Within PBEsol, a neutral missing tungsten atom (next to 4 Mo and 4 W) in W3Mo4 (space group I4/mmm, No. 139) (35-atom cell) is found to have a density of states within about 0.4 eV of the Fermi energy of 0.576 states/eV per atom. A gold atom occupying a silver lattice site in LuAgSn (space group P-62m, No. 189) (16.7% Au) was studied in PBEsol, where its density of states within about 0.4 eV of the Fermi energy equals 0.193 states/eV per atom.